First-principles data

We ran r2SCAN with independent particles and HSE06's gap, where absorption reaches 1 per μm on LiCuP₂N₄ in I-4, #82 (gap: HSE06, wavelength: 589, thickness: 500) (remark: by direct transitions alone, 0.98 eV above the indirect gap) and found that its optical absorption edge taken at α = 1 μm⁻¹ is 4.23 eV.
We ran r2SCAN with independent particles and r2SCANh's gap, where absorption reaches 1 per μm on Zn₁₆ReP₇N₂₄ in Pm, #6 (gap: own, wavelength: 589, thickness: 500) (remark: by direct transitions alone, 1.34 eV above the indirect gap) and found that its optical absorption edge taken at α = 1 μm⁻¹ is 2.91 eV.
We ran r2SCAN with independent particles and HSE06's gap, where absorption reaches 1 per μm on the calcium bismuth vanadium oxide CaBi₇V₈O₃₂ in P1, #1 (gap: HSE06, wavelength: 589, thickness: 500) (remark: by direct transitions alone, 0.07 eV above the indirect gap) and found that its optical absorption edge taken at α = 1 μm⁻¹ is 1.33 eV.
We ran r2SCAN with independent particles and HSE06's gap, where absorption reaches 1 per μm on Mg7HfSn7GeF48 in R3 (gap: HSE06, wavelength: 589, thickness: 500) (remark: by direct transitions alone, 0.07 eV above the indirect gap) and found that its optical absorption edge taken at α = 1 μm⁻¹ is 4.86 eV.
When RuOsSi4 in Cmce (gap: HSE06, wavelength: 589, thickness: 500) is calculated with r2SCAN with independent particles and HSE06's gap, where absorption reaches 1 per μm (remark: by direct transitions alone, 0.74 eV above the indirect gap), the optical absorption edge taken at α = 1 μm⁻¹ is 1.94 eV.
When K5LiIn2NHS5 in P1 (gap: HSE06, wavelength: 589, thickness: 500) is calculated with r2SCAN+rVV10 with independent particles and HSE06's gap, where absorption reaches 1 per μm, the optical absorption edge taken at α = 1 μm⁻¹ is 3.45 eV.
When the calcium aluminum thorium oxide CaAl₂ThO₆ in Pmn2₁, #31 (gap: HSE06, wavelength: 193, thickness: 500) is calculated with r2SCAN with independent particles and HSE06's gap, where absorption reaches 1 per μm (remark: by direct transitions alone, 0.02 eV above the indirect gap), the optical absorption edge taken at α = 1 μm⁻¹ is 6.88 eV.
We ran r2SCAN+U with independent particles and HSE06's gap, where absorption reaches 1 per μm on Cs8Fe8SnSi15O48 in P1 (gap: HSE06, wavelength: 589, thickness: 500) and found that its optical absorption edge taken at α = 1 μm⁻¹ is 4.84 eV.
We ran r2SCAN with independent particles and HSE06's gap, where absorption reaches 1 per μm on the yttrium silver aluminum oxide Y₂₃AgAl₈O₄₈ in Pm, #6 (gap: HSE06, wavelength: 589, thickness: 500) (remark: 0.43 eV above the gap) and found that its optical absorption edge taken at α = 1 μm⁻¹ is 3.05 eV.
We ran r2SCAN with independent particles and HSE06's gap, where absorption reaches 1 per μm on Zn₄TiGe₂SiN₈ in P2, #3 (gap: HSE06, wavelength: 589, thickness: 500) (remark: by direct transitions alone, 0.30 eV above the indirect gap) and found that its optical absorption edge taken at α = 1 μm⁻¹ is 4.09 eV.
We ran r2SCAN with independent particles and HSE06's gap, where absorption reaches 1 per μm on the barium cadmium oxide Ba₂Cd₃O₅ in C2/m, #12 (gap: HSE06, wavelength: 589, thickness: 500) (remark: by direct transitions alone, 0.68 eV above the indirect gap) and found that its optical absorption edge taken at α = 1 μm⁻¹ is 2.49 eV.
We ran r2SCAN+U with independent particles and HSE06's gap, where absorption reaches 1 per μm on Li₁₅CuNi₄(PO₄)₈ in P1, #1 (gap: HSE06, wavelength: 589, thickness: 500) and found that its optical absorption edge taken at α = 1 μm⁻¹ is 2.95 eV.
We ran r2SCAN with independent particles and HSE06's gap, where absorption reaches 1 per μm on NdTiSbO6 in P-1 (gap: HSE06, wavelength: 589, thickness: 500) (remark: 0.42 eV above the gap) and found that its optical absorption edge taken at α = 1 μm⁻¹ is 4.76 eV.
We ran r2SCAN+U with independent particles and r2SCAN+U's gap, where absorption reaches 1 per μm on La16Ni7VO24F16 in P-1 (gap: own, wavelength: 589, thickness: 500) (remark: 1.95 eV above the gap) and found that its optical absorption edge taken at α = 1 μm⁻¹ is 3.15 eV.
When KNbO2 in P63/mmc (gap: HSE06, wavelength: 589, thickness: 500) is calculated with r2SCAN with independent particles and HSE06's gap, where absorption reaches 1 per μm (remark: by direct transitions alone, 0.43 eV above the indirect gap), the optical absorption edge taken at α = 1 μm⁻¹ is 2.27 eV.
When the potassium thulium zirconium selenide KTmZrSe₄ in P2/c, #13 (gap: HSE06, wavelength: 589, thickness: 500) is calculated with r2SCAN+rVV10 with independent particles and HSE06's gap, where absorption reaches 1 per μm (remark: 0.55 eV above the gap), the optical absorption edge taken at α = 1 μm⁻¹ is 2.41 eV.
When Ca8PtGe15O40 in P2 (gap: own, wavelength: 589, thickness: 500) is calculated with r2SCAN with independent particles and r2SCANh's gap, where absorption reaches 1 per μm (remark: by direct transitions alone, 0.38 eV above the indirect gap), the optical absorption edge taken at α = 1 μm⁻¹ is 4.38 eV.
We ran r2SCAN with independent particles and HSE06's gap, where absorption reaches 1 per μm on the magnesium zinc oxide MgZn₂O₃ in Cmc2₁, #36 (gap: HSE06, wavelength: 589, thickness: 500) and found that its optical absorption edge taken at α = 1 μm⁻¹ is 3.45 eV.
We ran r2SCAN with independent particles and HSE06's gap, where absorption reaches 1 per μm on wurtzite GaAs (gap: HSE06, wavelength: 589, thickness: 500) and found that its optical absorption edge taken at α = 1 μm⁻¹ is 1.46 eV.
When the zinc nickel oxide Zn₂NiO₄ in P4₁22, #91 (gap: HSE06, wavelength: 589, thickness: 500) is calculated with r2SCAN with independent particles and HSE06's gap, where absorption reaches 1 per μm (remark: by direct transitions alone, 0.12 eV above the indirect gap), the optical absorption edge taken at α = 1 μm⁻¹ is 2.33 eV.
When antifluorite Li₂O (gap: HSE06, wavelength: 355, thickness: 500) is calculated with r2SCAN with independent particles and HSE06's gap, where absorption reaches 1 per μm (remark: by direct transitions alone, 0.51 eV above the indirect gap), the optical absorption edge taken at α = 1 μm⁻¹ is 7.16 eV.
When the cobalt scandium oxide CoSc₂O₄ in Fd-3m, #227 (gap: HSE06, wavelength: 589, thickness: 500) is calculated with r2SCAN+U with independent particles and HSE06's gap, where absorption reaches 1 per μm, the optical absorption edge taken at α = 1 μm⁻¹ is 4.95 eV.